DFT results

formula & space group & case & method & E_f [eV] \\
\hline
Sr₃Pt₄Zn₄ & #121 & neutral Va_{Zn}, 33-atom simulation cell, with respect to the elemental phases & SevenNet-l3i5 (machine-learned potential) & 1.08 \\